When SnNiLa2O6 [No. 225] (at 10 GPa) is calculated with PBE, the maximum spin magnetic moment on a single atom is 1.523 μ_B.

We ran PET-OMAD-S (machine-learned potential) on zinc-blende AlP [F-43m] and found that its Hill shear modulus is 42.97 GPa, its polycrystalline Young's modulus (Hill) is 109.9 GPa, its C11 is 121.3 GPa, its C12 is 63.67 GPa, its C44 is 56.20 GPa and its polycrystalline Poisson's ratio ν (Hill average) is 0.279.

When ordered Cd0.5Zn0.5Te [No. 156] (uniaxially strained by -0.75% along [11-20]) is calculated with PBEsol (remark: without LO-TO splitting), the top zone-centre optical mode is 176 cm^-1.

When ScSbSe2Te [R3m] is calculated with PET-OMAD-S+D3(BJ) (machine-learned potential), the bulk modulus K is 52 GPa.

When ReMnSr2O6 [No. 225] is calculated with PBE+U, the unit-cell parameter a is 8.108 Å.

When ordered Mg0.75Zn0.25O [No. 65] is calculated with r2SCAN (remark: doubtful: it includes the strain energy of another functional's geometry), the formation energy is -2.67 eV atom⁻¹.

We ran AM05 on ordered YSc0.75Ga0.25N2 [No. 10] (remark: doubtful: the gap is so narrow that the bands may be crossed or inverted) and found that its calculated band gap is 0.14 eV.

When ordered Sn0.5Si0.5C [No. 156] is calculated with PBE, the hole conductivity effective mass (directional harmonic mean) is 0.516 m_e.